Simulation summary

reaction of SiH₂I₂ with PH₃ to form PH₂SiH₂I and HI in the gas phase; ωB97X-D3(BJ); internuclear separation of the reacting Si–I bond in the first reactant 2.41 Å; first-reactant Mayer bond order for the Si–I bond that undergoes reaction 1.18; net charge on the Si atom in reactant 1 by Hirshfeld partitioning 0.24 e; bond distance d(H–P) (reactant 2, reacting bond) 1.42 Å; MBO of the reacting H–P bond in reactant 2 0.98
silyl-transfer reaction SiH₂I₂ + SiH₂Cl₂ → SiH₂ISiHCl₂ + HI in the gas phase; ωB97X-D3(BJ); internuclear separation of the reacting Si–I bond in the first reactant 2.41 Å; first-reactant Mayer bond order for the Si–I bond that undergoes reaction 1.18; net charge on the Si atom in reactant 1 by Hirshfeld partitioning 0.24 e; bond distance d(H–Si) (reactant 2, reacting bond) 1.47 Å; MBO of the reacting H–Si bond in reactant 2 0.94
the reactant complex of the gas-phase ligand exchange SiH2I2 + Al(C2H5)3 → SiH2ICH2CH3 + Al(C2H5)2I, singlet; ωB97X-D3(BJ); r(Si–I) of the scissile bond 2.43 Å; Mayer bond order of the Si–I bond broken in the reaction 1.08; r(Al–C) of the scissile bond 1.97 Å; Mayer bond order of the Al–C bond broken in the reaction 1.02; r_Si–C (bond formed during the reaction) 3.71 Å; Mayer bond order (MBO) of the Si–C bond created during the reaction 0.00